* CuPtCo2O4 (P2/m): DFT (PBEsol) DOS within ~0.4 eV of EF 0.463 states/eV per atom, enthalpy of mixing ΔH_mix from the R-3m end members PtCoO2 and CuCoO2 22.30 meV per atom
* MgSc4PtCu2 (R-3m, #166): rev-vdW-DF2 DOS within ~0.4 eV of EF 0.829 states/eV per atom